DFT results

Calculations on one H2 molecule in BPSG with an atomic ratio B:P:Si = 3:2:14 (modeled as Si28B6P4O75) (bottleneck in one cell, ring of 5 Si + 3 B + 2 P + 10 O, center 1.93 Å from the closest atom of the pristine glass, closest contact d(H–O) = 2.23 Å) with transition-state theory on r²SCAN+rVV10 (remark: not checked against measurements; the glass is a bond-switching model; uncertain by an order of magnitude or more; a real film may be far more permeable) yield a decadic logarithm of the gas permeability coefficient in mol·m⁻¹·s⁻¹·Pa⁻¹ for that cell at infinite dilution and 25 °C of -21.6, a decadic logarithm of the gas permeability coefficient in mol·m⁻¹·s⁻¹·Pa⁻¹ for that cell at infinite dilution and 200 °C of -18.6, a decadic logarithm of the gas permeability coefficient in mol·m⁻¹·s⁻¹·Pa⁻¹ for that cell at infinite dilution and 400 °C of -17.0 and a decadic logarithm of the gas permeability coefficient in mol·m⁻¹·s⁻¹·Pa⁻¹ for that cell at infinite dilution and 900 °C of -15.4.
Calculations on one CO2 molecule in amorphous organosilicate dielectric (SiCOH) with a CH2 bridge fraction of 0.25 (model composition Si32C16O48H32) with transition-state theory on PBE0-D3(BJ) on r²SCAN+rVV10 geometries (remark: not checked against measurements; the glass is a bond-switching model; may hold only below about 10^4 Pa; uncertain by an order of magnitude or more; a real film may be far more permeable; in some cells a lower path may be missing) yield a log10 of the permeability coefficient in mol/(m·s·Pa) at infinite dilution and 25 °C, median over 5 simulation cells of -23.7.
Calculations on one N2 molecule in methyl-terminated OSG (SiCOH) with Me/Si ≈ 0.33 (Si30C10O55H30 cell) with transition-state theory on r²SCAN on r²SCAN+rVV10 geometries (remark: not checked against measurements; the glass is a bond-switching model; uncertain by an order of magnitude or more; a real film may be far more permeable; in some cells what the saddle joins is unconfirmed, or the top is approximate, as no saddle converged, or the barrier is only a lower bound for its path) yield a log10 of the permeability coefficient in mol/(m·s·Pa) at infinite dilution and 25 °C, median over 5 simulation cells of -26.2, a log10 of the permeability coefficient in mol/(m·s·Pa) at infinite dilution and 200 °C, median over 5 simulation cells of -22.0 and a log10 of the permeability coefficient in mol/(m·s·Pa) at infinite dilution and 400 °C, median over 5 simulation cells of -19.7.
With transition-state theory on PBE0-D3(BJ) on r²SCAN+rVV10 geometries, we obtain for one CH4 molecule in amorphous silicon oxycarbide with 9% C and no H (modelled as Si42C10O64) (remark: not checked against measurements; the glass is a bond-switching model; uncertain by an order of magnitude or more; a real film may be far more permeable) a log10 of the permeability coefficient in mol/(m·s·Pa) at infinite dilution and 200 °C, median over 5 simulation cells of -28.2, a log10 of the permeability coefficient in mol/(m·s·Pa) at infinite dilution and 400 °C, median over 5 simulation cells of -24.4 and a log10 of the permeability coefficient in mol/(m·s·Pa) at infinite dilution and 900 °C, median over 5 simulation cells of -20.3.
With transition-state theory on r²SCAN+rVV10, we obtain for one HF molecule in C96H54 model of a-C:H at 36 at% H (remark: not checked against measurements; the glass is a bond-switching model; may hold only below about 10^2 Pa; uncertain by an order of magnitude or more; a real film may be far more permeable) a log10 of the permeability coefficient in mol/(m·s·Pa) at infinite dilution and 25 °C, median over 5 simulation cells of -26.3.
With transition-state theory on r²SCAN on r²SCAN+rVV10 geometries, we obtain for one Kr atom in Si27C18O45H54 model of organosilicate glass (SiCOH) with a methyl-to-silicon ratio of 2:3 (remark: not checked against measurements; the glass is a bond-switching model; uncertain by an order of magnitude or more; a real film may be far more permeable; in some cells one of the path's saddles is unconfirmed, so the barrier may be too low) a log10 of the permeability coefficient in mol/(m·s·Pa) at infinite dilution and 25 °C, median over 5 simulation cells of -22.2, a log10 of the permeability coefficient in mol/(m·s·Pa) at infinite dilution and 200 °C, median over 5 simulation cells of -19.1 and a log10 of the permeability coefficient in mol/(m·s·Pa) at infinite dilution and 400 °C, median over 5 simulation cells of -17.6.
With transition-state theory on rev-vdW-DF2 on r²SCAN+rVV10 geometries, we obtain for one Kr atom in amorphous SiO2 structure of typical density obtained via bond-switching moves (remark: the same calculation in r2SCAN+rVV10 missed its lab check on average over such films; the glass is a bond-switching model; uncertain by an order of magnitude or more; this model of silica is too open, and so too permeable) a log10 of the permeability coefficient in mol/(m·s·Pa) at infinite dilution and 25 °C, median over 5 simulation cells of -41.4, a log10 of the permeability coefficient in mol/(m·s·Pa) at infinite dilution and 200 °C, median over 5 simulation cells of -31.4, a log10 of the permeability coefficient in mol/(m·s·Pa) at infinite dilution and 400 °C, median over 5 simulation cells of -26.4 and a log10 of the permeability coefficient in mol/(m·s·Pa) at infinite dilution and 900 °C, median over 5 simulation cells of -21.3.
With transition-state theory on r²SCAN+rVV10, we obtain for one NH3 molecule in a-SiO2 with OH:Si = 1:6 (Si36O75H6 cell) (one amorphous cell, at its Si11O11 ring bottleneck, nearest atom 2.04 Å from the center in the gas-free matrix, minimum penetrant–matrix distance H–O 2.18 Å) (remark: not checked against measurements; the glass is a bond-switching model; may hold only below about 10^-1 Pa; one of the path's saddles is unconfirmed, so the barrier may be too low; a lower path may be missing; uncertain by an order of magnitude or more; a real film may be far more permeable) a decadic logarithm of the gas permeability coefficient in mol·m⁻¹·s⁻¹·Pa⁻¹ for that cell at infinite dilution and 25 °C of -13.8.
Calculations on one CO2 molecule in hydrogenated a-SiCN containing 39 atom % H (Si36N22C28H54 supercell) (single-cell bottleneck, center-to-nearest-atom distance 1.96 Å in the pristine glass, closest approach 2.12 Å between C and H) with transition-state theory on r²SCAN+rVV10 (remark: not checked against measurements; the glass is a bond-switching model; may hold only below about 10^4 Pa; for the intact gas, which may also react with the glass; uncertain by an order of magnitude or more; a real film may be far more permeable) yield a decadic logarithm of the gas permeability coefficient in mol·m⁻¹·s⁻¹·Pa⁻¹ for that cell at infinite dilution and 25 °C of -20.9.
With transition-state theory on r²SCAN+rVV10, we obtain for one CO molecule in H-containing amorphous SiOCN (11 at.% H, simulated as Si40O40N18C10H14) (at one cell's bottleneck, in a ring of 8 Si, 1 C, 2 N and 5 O atoms, centred 2.18 Å from the nearest atom of the undisturbed glass, closest contact C to H 2.36 Å) (remark: not checked against measurements; the glass is a bond-switching model; for the intact gas, which may also react with the glass; uncertain by an order of magnitude or more; a real film may be far more permeable) a decadic logarithm of the gas permeability coefficient in mol·m⁻¹·s⁻¹·Pa⁻¹ for that cell at infinite dilution and 25 °C of -19.9, a decadic logarithm of the gas permeability coefficient in mol·m⁻¹·s⁻¹·Pa⁻¹ for that cell at infinite dilution and 200 °C of -18.2 and a decadic logarithm of the gas permeability coefficient in mol·m⁻¹·s⁻¹·Pa⁻¹ for that cell at infinite dilution and 400 °C of -17.3.
Calculations on one Cl2 molecule in amorphous-phase Si4O5N2 (at the migration bottleneck of one glass model, inside a ring with 8 Si, 4 N and 4 O members, centred 1.91 Å from the nearest atom before gas insertion, tightest contact 2.50 Å from guest Cl to host O) with transition-state theory on r²SCAN+rVV10 (remark: not checked against measurements; a learned potential made the glass; for the intact gas, which may also react with the glass; uncertain by an order of magnitude or more; a real film may be far more permeable) yield a decadic logarithm of the gas permeability coefficient in mol·m⁻¹·s⁻¹·Pa⁻¹ for that cell at infinite dilution and 25 °C of -91.1, a decadic logarithm of the gas permeability coefficient in mol·m⁻¹·s⁻¹·Pa⁻¹ for that cell at infinite dilution and 200 °C of -63.7, a decadic logarithm of the gas permeability coefficient in mol·m⁻¹·s⁻¹·Pa⁻¹ for that cell at infinite dilution and 400 °C of -49.7 and a decadic logarithm of the gas permeability coefficient in mol·m⁻¹·s⁻¹·Pa⁻¹ for that cell at infinite dilution and 900 °C of -35.5.
With transition-state theory on rev-vdW-DF2 on r²SCAN+rVV10 geometries, we obtain for one HCl molecule in fluorosilicate glass (SiOF) with 7% F (modelled as Si36F8O68) (remark: not checked against measurements; the glass is a bond-switching model; may hold only below about 10^5 Pa; uncertain by an order of magnitude or more; a real film may be far more permeable) a log10 of the permeability coefficient in mol/(m·s·Pa) at infinite dilution and 25 °C, median over 5 simulation cells of -27.6.
With transition-state theory on r²SCAN+rVV10, we obtain for one He atom in amorphous Zr2Al2O7 (at one cell's bottleneck, in a ring of 2 Al, 2 Zr and 4 O atoms, centred 1.34 Å from the nearest atom of the undisturbed glass, closest contact He to Al 1.83 Å) (remark: not checked against measurements; a learned potential made the glass; bonds of the glass change; uncertain by an order of magnitude or more; a real film may be far more permeable) a decadic logarithm of the gas permeability coefficient in mol·m⁻¹·s⁻¹·Pa⁻¹ for that cell at infinite dilution and 25 °C of -46.3, a decadic logarithm of the gas permeability coefficient in mol·m⁻¹·s⁻¹·Pa⁻¹ for that cell at infinite dilution and 200 °C of -34.2 and a decadic logarithm of the gas permeability coefficient in mol·m⁻¹·s⁻¹·Pa⁻¹ for that cell at infinite dilution and 400 °C of -28.1.
Calculations on one N2 molecule in hydrogenated amorphous silicon carbide (a-SiC:H, 42 at.% H, Si40C44H60 cell) (at the diffusion-path bottleneck for a single cell, surrounding ring of 9 Si and 9 C, nearest atom of the undisturbed glass 1.51 Å from the centre, closest gas–glass pair N–H at 1.86 Å) with transition-state theory on r²SCAN+rVV10 (remark: not checked against measurements; the glass is a bond-switching model; the top is approximate, as no saddle converged; uncertain by an order of magnitude or more; a real film may be far more permeable) yield a decadic logarithm of the gas permeability coefficient in mol·m⁻¹·s⁻¹·Pa⁻¹ for that cell at infinite dilution and 25 °C of -49.6, a decadic logarithm of the gas permeability coefficient in mol·m⁻¹·s⁻¹·Pa⁻¹ for that cell at infinite dilution and 200 °C of -37.0 and a decadic logarithm of the gas permeability coefficient in mol·m⁻¹·s⁻¹·Pa⁻¹ for that cell at infinite dilution and 400 °C of -30.5.
With transition-state theory on r²SCAN+rVV10, we obtain for one H2O molecule in amorphous-phase Al2SiO5 (single-cell bottleneck, center-to-nearest-atom distance 1.8 Å in the pristine glass, closest approach 1.56 Å between H and O) (remark: not checked against measurements; a learned potential made the glass; bonds of the glass change; for the intact gas, which may also react with the glass; uncertain by an order of magnitude or more; a real film may be far more permeable) a decadic logarithm of the gas permeability coefficient in mol·m⁻¹·s⁻¹·Pa⁻¹ for that cell at infinite dilution and 200 °C of -24.4, a decadic logarithm of the gas permeability coefficient in mol·m⁻¹·s⁻¹·Pa⁻¹ for that cell at infinite dilution and 400 °C of -21.8 and a decadic logarithm of the gas permeability coefficient in mol·m⁻¹·s⁻¹·Pa⁻¹ for that cell at infinite dilution and 900 °C of -19.0.